DFT results

When AlSiSe3 [P-31m] (at 300 K) is calculated with r²SCAN+rVV10, the percentage ratio of third-order to harmonic forces under classical thermal sampling is 15, the four-phonon scattering as a percentage of all scattering of heat-carrying phonons is 4 and the percentage contribution of tunneling to thermal conductivity is 3.

We ran r²SCAN+U on Cs2RbMn2F7 [I4/mmm, tetragonal] (at 300 K) and found that its phonon frequency below which 50% of the heat is carried for a grain size of 100 nm is 51 cm^-1 and its phonon frequency below which 90% of the heat is carried for a grain size of 100 nm is 242 cm^-1.

When Cd4Te3Se [R3m, rhombohedral] is calculated with r²SCAN and r²SCAN+rVV10, the high-frequency relative permittivity is 7.38, the ε_ion is 3.16, the index of refraction is 2.72, the refractive index anisotropy (Δn) is 0.010, the reflectivity below the band gap is 0.213 and the αel is 42.8 Å³ per formula unit.

Measurements on Nb3Bi (Pm-3n) find a superconducting temperature of 4.5 K (A15, highest reported, composition may deviate from 3:1). We ran PBEsol with spin–orbit coupling on Nb3Bi [Pm-3n, cubic] and found that its λe-ph is 0.40, its Σλ_ν/λ for the three lowest phonon branches (ν = 1–3) is 12 %, its superconducting critical temperature Tc is 0.34 K, its Tc^aniso is 0.30 K, its McMillan Tc is 0.40 K and its Allen–Dynes Tc is 0.40 K.

When holes in boron nitride [Fmm2, orthorhombic] is calculated with r²SCAN with spin–orbit coupling, the S (300 K, doping 1e+18 cm⁻³) is 560 μV/K, the S (300 K, doping 1e+19 cm⁻³) is 363 μV/K, the S (300 K, doping 1e+20 cm⁻³) is 178 μV/K and the S (300 K, doping 1e+21 cm⁻³) is 56 μV/K.

We ran r²SCAN+rVV10 on Cd2Sn2SbP3 [C2] (at 300 K) and found that its intragranular κ_lat along the a axis (grain size 100 nm) is 3.2 W/(m K), its grain-interior phonon thermal conductivity parallel to b at 100 nm grain size is 3.2 W/(m K) and its lattice thermal conductivity κL of an individual 100 nm crystallite along the c axis is 3.5 W/(m K).

We ran r²SCAN with spin–orbit coupling on Cd2As3I [C2/c, monoclinic] (remark: The undoped crystal's own electrons and holes change the coefficient by 10 μV/K or more up to 10¹⁸ per cm³ at 900 K, and the second set's often at heavier doping and lower temperature too. Those values hang on the gap, and on giving electrons and holes the same relaxation time. r2SCAN usually makes a gap too narrow. HSE06 gives these bands a gap of 1.44 eV) and found that its undoped thermopower S at 600 K with relaxation time inversely proportional to the DOS is -858 μV/K and its undoped thermopower S at 900 K with relaxation time inversely proportional to the DOS is -606 μV/K.

When cadmium(II) telluride is calculated with r²SCAN, the CBM shift per unit temperature at 300 K excluding lattice expansion is -0.14 meV/K, the conduction band edge shift due to zero-point motion in a fixed cell is -13 meV and the conduction band edge shift at 300 K (fixed lattice) is -51 meV.

We ran HSE06 on LiCe2HO3 [Immm] and found that its high-frequency relative permittivity is 5.33, its index of refraction is 2.31, its refractive index anisotropy (Δn) is 0.247, its reflectivity below the band gap is 0.156 and its αel is 11.8 Å³ per formula unit.

We ran r²SCAN on ZnVO3F [P21/m, monoclinic] and found that its first moment of the normalized zinc partial phonon density of states is 157 cm^-1, its first moment of the normalized vanadium partial phonon density of states is 379 cm^-1, its first moment of the normalized oxygen partial phonon density of states is 446 cm^-1 and its first moment of the normalized fluorine partial phonon density of states is 288 cm^-1.

We ran r²SCAN on hambergite (Be2(BO3)(OH)) and found that its Frohlich constant for electrons is 1.40, its polaron binding energy for electrons is 187 meV, its electron effective mass including polaronic renormalisation is 0.73 m₀, its hole–LO-phonon Fröhlich coupling αh is 3.73 and its average energy of the polar longitudinal-optic modes is 131 meV.

When electrons in tungstia [Pbcm, orthorhombic] is calculated with HSE06 with spin–orbit coupling, the largest ratio of power factor to scattering time at 300 K is 13 ×10¹⁰ W/(m K² s), the largest ratio of power factor to scattering time at 600 K is 28 ×10¹⁰ W/(m K² s) and the largest ratio of power factor to scattering time at 900 K is 42 ×10¹⁰ W/(m K² s).

We ran r²SCAN+rVV10 on beta-plumbous oxide and found that its axial strain εa (%) at a volume strain of 1% is 0.58, its percentage b-axis strain at 1% volumetric strain is 0.39 and its percentage change in lattice constant c for a volume change of 1% is 0.04.

We ran r²SCAN on tetragonal praseodymium vanadate [I41/amd, tetragonal] (at 600 K) and found that its median mean free path (MFP) of heat-conducting phonons is 21 nm, its median phonon group velocity (heat-carrying modes) is 3.5 km/s and its median lifetime of heat-carrying phonons is 5.3 ps.

When La5Mo2O12 [P1, triclinic] (at 300 K) is calculated with r²SCAN+U, the percentage ratio of third-order to harmonic forces under classical thermal sampling is 17, the four-phonon scattering as a percentage of all scattering of heat-carrying phonons is 4 and the percentage contribution of tunneling to thermal conductivity is 10.

We ran r²SCAN on Cr4Se3S3 [R3, rhombohedral] (at 300 K) and found that its phonon frequency below which 50% of the heat is carried for a grain size of 100 nm is 76 cm^-1 and its phonon frequency below which 90% of the heat is carried for a grain size of 100 nm is 146 cm^-1.